According to SevenNet-0 (machine-learned potential), Ni2Si (I4/mmm) (on the lattice of Pt2Si) (remark: doubtful; without LO-TO splitting) has a maximum zone-center phonon frequency (no LO-TO splitting) of 229 cm-1.
At the PBE level, LiBiS₂ (P4/mmm, #123) (under biaxial strain of +2.25% in the (001) plane, other dimensions fixed) shows a calculated band gap Eg of 0.0 eV.